Within DFT (PBEsol), CuPd8Ge2(001) (space group Immm, #71) (11.5 Å film) is found to have a surface energy of 1.7 J/m2. LiCNS(010) (space group Pnma, #62) (3.6 Å film) was studied in PET-OMat-S (machine-learned potential), where its surface energy equals 0.0 J/m2. Within DFT-LDA, a (100)-oriented surface of ferruccite (NaBF4) (space group Cmcm, #63) (6.8 Å film) (remark: doubtful: it includes the strain energy of another functional's geometry) is found to have a surface energy of 0.2 J/m2. Within HSE06 hybrid DFT, the (11-20) surface of NaRhS2 (space group P-3m1) (10.8 Å film) is found to have a surface energy of 1.1 J/m2. Within r2SCAN meta-GGA, GaMnTiC(10-10) (space group P63mc, #186) (12.8 Å film) (remark: doubtful) is found to have a surface energy of 2.3 J/m2. Within r2SCAN meta-GGA, IrTi2Si2(010) (space group C2/m, #12) (3.9 Å film) is found to have a surface energy of 2.3 J/m2. Within optB88-vdW, Ag2Au2Sr(100) (space group I4/mmm, #139) (4.1 Å film) (remark: doubtful: it includes the strain energy of another functional's geometry) is found to have a surface energy of 1.0 J/m2. Within r2SCAN meta-GGA, Ti3Sc(001) (space group Pmmn, #59) (15.7 Å film) is found to have a surface energy of 1.7 J/m2. Within HSE06 hybrid DFT, CoZrGe(010) (space group Pnma, #62) (7.8 Å film) (remark: doubtful: it includes the strain energy of another functional's geometry) is found to have a surface energy of 2.4 J/m2. Within HSE06 hybrid DFT, the (010) surface of Ru3CuAl6 (space group Amm2) (8.7 Å film) (remark: doubtful: it includes the strain energy of another functional's geometry) is found to have a surface energy of 1.8 J/m2. InCo2Y(001) (space group Pmma, #51) (21.2 Å film) was studied in HISS (remark: doubtful: it includes the strain energy of another functional's geometry), where its surface energy equals 1.1 J/m2. Within r2SCAN meta-GGA, SnNi5As2(001) (space group Immm, #71) (16.7 Å film) is found to have a surface energy of 1.2 J/m2. Within EAM (force field), Ni3Ta2(100) (space group P4/nmm, #129) (6.3 Å film) is found to have a surface energy of 2.2 J/m2. The (010) surface of Ti6WAl5 (space group Cmmm) (12.3 Å film) was studied in DFT (PBEsol), where its surface energy equals 1.9 J/m2. TaHf4N4(001) (space group I4/m, #87) (9.1 Å film) was studied in PET-OMat-S (machine-learned potential), where its surface energy equals 1.3 J/m2. Within HSE06 hybrid DFT, the (100) surface of ZnO (space group I4/m) (8.2 Å film) is found to have a surface energy of 0.6 J/m2. Ag8Au(100) (space group I4/mmm, #139) (12.9 Å film) was studied in GAM (remark: doubtful: it includes the strain energy of another functional's geometry), where its surface energy equals 0.7 J/m2. Within DFT (PBEsol), CuPdIrTi(110) (space group F-43m, #216) (8.5 Å film) is found to have a surface energy of 2.1 J/m2. Ru6TiSi5(010) (space group Cmmm, #65) (18.7 Å film) was studied in PET-OMat-S (machine-learned potential), where its surface energy equals 1.6 J/m2. NiCo2Nb(0001) (space group R-3m, #166) (18.5 Å film) was studied in DFT (PBEsol), where its surface energy equals 3.1 J/m2. InRh2Ba(10-10) (space group P63/mmc, #194) (8.0 Å film) was studied in BEEF-vdW (remark: doubtful: it includes the strain energy of another functional's geometry), where its surface energy equals 1.1 J/m2. PdCo2Ti2(100) (space group P4/mbm, #127) (13.5 Å film) was studied in BEEF-vdW (remark: doubtful: it includes the strain energy of another functional's geometry), where its surface energy equals 2.1 J/m2. Within DFT (PBEsol), Ni5Mn(100) (space group Cmmm, #65) (3.5 Å film) is found to have a surface energy of 2.6 J/m2. anticotunnite Li2O(010) (9.3 Å film) was studied in DFT (PBEsol), where its surface energy equals 0.9 J/m2.